NH2NH adsorbed on Ir(211) precovered with 1.8 CH2CHCH2 per nm² (1.09 nm² cell) was studied in rev-vdW-DF2, where its shortest bond from adsorbate N to surface Ir equals 2.01 Å, its N-H bond length within the adsorbate equals 1.03 Å and its N-N bond length within the adsorbate equals 1.45 Å.